Task: estimate the DFT-PBE result for Pt2GeSi in Pmc2_1, no. 26 (remark: without LO-TO splitting).
Answer: highest optical phonon frequency at Γ 377 cm⁻¹